Computed values

- ferroelectric Pca2_1 Hf<sub>0.5</sub>Zr<sub>0.5</sub>O<sub>2</sub>(001) film sandwiched between W(110) electrodes under short-circuit conditions, 8 cation planes thick, ordered alloy, bcc W strained to fit the film, abrupt single-domain model, polarization counted from cubic fluorite, with Y in place of all the outermost cations and 1/2 O removed for each outermost cation at its top interface, polarized away from the top interface, at the interface that the polarization points toward: r2SCAN+rVV10 (remark: not checked against measurements) areal density of Hf(film)–W(electrode) contacts 13.9 per nm², closest Hf(film)···W(electrode) contact 2.87 Å, mean contact distance d(Hf_film–W_electrode) 3.26 Å